Simulation summary

formula & case & functional & remark & initial-state Bader charge of Ti (no core hole) [e] & atoms-in-molecules (AIM) charge on Ti with the core vacancy present and its charge counted [e] \\
\hline
bare (100) face of TiN & surface Ti atom (bonded to 5 N, and to 2 C of the adsorbate; 0.4 Å above the adsorbate-free surface's top heavy atom) beside intact adsorbed 3-hexyne, θ = 0.86 nm⁻² & r2SCAN on r2SCAN+rVV10 geometries & a bond of the surface opens & 1.82 & 1.50 \\